First-principles data

- one palladium atom incorporated substitutionally on the silicon sublattice of tetragonal MoSi2 at 4.5 Å below the Mo/Si-terminated (110) surface: rev-vdW-DF2 perpendicular height of palladium measured from the outermost atoms of the clean surface -4.53 Å, Pd off-centering distance 0.09 Å, shortest d(Pd–Si) 2.51 Å, shortest d(Pd–Mo) 2.71 Å, QTAIM charge of Pd -0.71 e, maximum host-atom displacement Δr_max 0.16 Å
- Pd substituting for one Ti atom 0.6 Å beneath the Si/Ti-terminated (131) surface of C54 TiSi2, a < b < c setting: rev-vdW-DF2 perpendicular height of palladium measured from the outermost atoms of the clean surface -0.77 Å, Pd off-centering distance 0.19 Å, shortest d(Pd–Si) 2.51 Å, shortest d(Pd–Ti) 3.01 Å, QTAIM charge of Pd -0.69 e, maximum host-atom displacement Δr_max 0.14 Å
- Pd incorporated at one Si lattice site in the surface plane of CoSi(100) with mixed Co–Si termination: rev-vdW-DF2 perpendicular height of palladium measured from the outermost atoms of the clean surface 0.30 Å, Pd off-centering distance 0.35 Å, shortest d(Pd–Co) 2.50 Å, shortest d(Pd–Si) 2.62 Å, QTAIM charge of Pd -0.31 e, maximum host-atom displacement Δr_max 0.14 Å
- Pd_W defect 5.1 Å beneath the Si-terminated surface of tetragonal WSi2(112): rev-vdW-DF2 perpendicular height of palladium measured from the outermost atoms of the clean surface -5.10 Å, Pd off-centering distance 0.02 Å, shortest d(Pd–Si) 2.63 Å, QTAIM charge of Pd -0.59 e, maximum host-atom displacement Δr_max 0.13 Å
- Pd in place of one Ti atom 5.1 Å below the Si/Ti-terminated TiSi(210) surface, axes b < c < a: rev-vdW-DF2 perpendicular height of palladium measured from the outermost atoms of the clean surface -5.13 Å, Pd off-centering distance 0.05 Å, shortest d(Pd–Si) 2.51 Å, QTAIM charge of Pd -0.57 e, maximum host-atom displacement Δr_max 0.05 Å
- TaSi2(10-12) slab with one Pd atom substituted at the Ta site 4.2 Å below its Si-terminated surface: rev-vdW-DF2 perpendicular height of palladium measured from the outermost atoms of the clean surface -4.20 Å, Pd off-centering distance 0.08 Å, shortest d(Pd–Si) 2.61 Å, QTAIM charge of Pd -0.54 e, maximum host-atom displacement Δr_max 0.19 Å